DFT results

| crystal | space group | system | functional | result |
|---|---|---|---|---|
| Hf2Ge | No. 140 | after r2SCAN structural relaxation | HSE06 | Sharvin conductance per unit area through the (001) plane 0.527 ×10¹⁵ S/m²; Sharvin conductance per unit area through the (100) plane 0.262 ×10¹⁵ S/m²; Sharvin conductance per unit area through the (110) plane 0.261 ×10¹⁵ S/m²; Sharvin conductance per unit area through the (101) plane 0.461 ×10¹⁵ S/m²; Sharvin conductance per unit area through the (111) plane 0.422 ×10¹⁵ S/m² |
| HfRuSi | Ima2 | r2SCAN structure, axes c < a < b | PBEsol | Sharvin conductance per unit area through the (111) plane 0.294 ×10¹⁵ S/m² |
| ReGa3 | No. 136 | after r2SCAN structural relaxation | r2SCAN+SOC | Sharvin conductance per unit area through the (001) plane 0.178 ×10¹⁵ S/m²; Sharvin conductance per unit area through the (100) plane 0.188 ×10¹⁵ S/m²; Sharvin conductance per unit area through the (110) plane 0.175 ×10¹⁵ S/m²; Sharvin conductance per unit area through the (101) plane 0.189 ×10¹⁵ S/m²; Sharvin conductance per unit area through the (111) plane 0.188 ×10¹⁵ S/m² |
| ZrAu3 | No. 59 | structure optimized with r2SCAN, axes chosen so that b > c > a | PBEsol | Sharvin conductance per unit area through the (001) plane 0.394 ×10¹⁵ S/m²; Sharvin conductance per unit area through the (100) plane 0.471 ×10¹⁵ S/m²; Sharvin conductance per unit area through the (010) plane 0.705 ×10¹⁵ S/m²; Sharvin conductance per unit area through the (110) plane 0.546 ×10¹⁵ S/m²; Sharvin conductance per unit area through the (101) plane 0.465 ×10¹⁵ S/m²; Sharvin conductance per unit area through the (011) plane 0.556 ×10¹⁵ S/m² |